First-principles data

O vacancy in amorphous In–Zn–O with a cation ratio In:Zn of 2:1, sample-averaged by HSE06 (relaxed in HSE06) (remark: a learned potential made the glass; not checked against measurements) => percolation barrier for migration, referenced to the deepest site, charge +2 1.15 eV
interstitial H in amorphous In-Ga-O with an In/Ga atomic ratio of 3/1, 180-atom supercell, sample 7 by hybrid DFT (HSE06) (remark: a learned potential made the glass; the activation energy is too high, to judge by measurements) => percolation barrier for migration, referenced to the deepest site, charge +1 1.27 eV
O vacancy in amorphous In–Zn–O with a cation ratio In:Zn of 1:3, 153-atom supercell, sample 7 by HISS (remark: a learned potential made the glass; not checked against measurements; corrected for the glass's own relaxation) => percolation barrier for migration, referenced to the deepest site, charge +2 1.48 eV
hydrogen interstitial (H_i) in a-In-Ga-Zn-O with In:Ga:Zn = 2:3:1, 174-atom supercell, sample 7 by HSE06 (relaxed in HSE06) (remark: a learned potential made the glass; the activation energy is too high, to judge by measurements) => percolation barrier for migration, referenced to the deepest site, charge +1 1.44 eV
missing oxygen atom in amorphous In-Ga-Zn oxide with In, Ga and Zn in the atomic ratio 1:3:6, 154-atom supercell, sample 7 by hybrid DFT (HSE06) (remark: a learned potential made the glass; not checked against measurements) => percolation barrier for migration, referenced to the deepest site, charge +2 1.88 eV
H interstitial in low-density amorphous InGaZnO4 (4.75 g/cm³), 168-atom supercell, sample 5 by HSE06 (relaxed in HSE06) (remark: a learned potential made the glass; the activation energy is too high, to judge by measurements) => percolation barrier for migration, referenced to the deepest site, charge +1 1.59 eV
interstitial H in amorphous In-Zn-O with an In/Zn atomic ratio of 1/2, 156-atom supercell, sample 1 by HISS (remark: a learned potential made the glass; the activation energy is too high, to judge by measurements) => percolation barrier for migration, referenced to the deepest site, charge +1 1.30 eV
interstitial H in amorphous In-Ga oxide (In:Ga = 1:1), 180-atom sample no. 3 by DD-PBE0 (remark: a learned potential made the glass; the activation energy is too high, to judge by measurements) => percolation barrier for migration, referenced to the deepest site, charge +1 1.52 eV
an O vacancy in amorphous In-Ga-Zn oxide (In:Ga:Zn = 4:2:3), 168-atom sample no. 6 by HSE06 (relaxed in HSE06) (remark: a learned potential made the glass; not checked against measurements; corrected for the glass's own relaxation) => percolation barrier for migration, referenced to the deepest site, charge +2 1.25 eV
H_i in a-Ga2O3, 180-atom supercell, sample 2 by hybrid DFT (HSE06) (remark: a learned potential made the glass; the activation energy is too high, to judge by measurements) => percolation barrier for migration, referenced to the deepest site, charge +1 1.22 eV
interstitial H in amorphous In-Ga-Zn oxide (In:Ga:Zn = 1:1:4), 156-atom sample no. 4 by HISS (remark: a learned potential made the glass; the activation energy is too high, to judge by measurements) => percolation barrier for migration, referenced to the deepest site, charge +1 1.41 eV
missing oxygen atom in the amorphous In2O3 network, 180-atom supercell, sample 4 by HISS (remark: a learned potential made the glass; not checked against measurements; the highest saddle's energy is only estimated) => percolation barrier for migration, referenced to the deepest site, charge +2 1.48 eV
hydrogen interstitial (H_i) in a-In-Ga-Zn-O with In:Ga:Zn = 2:1:1, 171-atom supercell, sample 5 by HISS (remark: a learned potential made the glass; the activation energy is too high, to judge by measurements) => percolation barrier for migration, referenced to the deepest site, charge +1 1.75 eV
O vacancy in amorphous Ga–Zn–O with a cation ratio Ga:Zn of 5:1, 174-atom supercell, sample 8 by hybrid DFT (HSE06) (remark: a learned potential made the glass; not checked against measurements) => percolation barrier for migration, referenced to the deepest site, charge +2 1.81 eV
missing oxygen atom in amorphous In-Ga-Zn oxide with In, Ga and Zn in the atomic ratio 3:1:1, 168-atom supercell, sample 1 by HSE06 (relaxed in HSE06) (remark: a learned potential made the glass; not checked against measurements) => percolation barrier for migration, referenced to the deepest site, charge +2 1.54 eV
hydrogen interstitial (H_i) in a-In-Ga-Zn-O with In:Ga:Zn = 1:1:2, 162-atom supercell, sample 7 by hybrid DFT (HSE06) (remark: a learned potential made the glass; the activation energy is too high, to judge by measurements; corrected for the glass's own relaxation) => percolation barrier for migration, referenced to the deepest site, charge +1 1.30 eV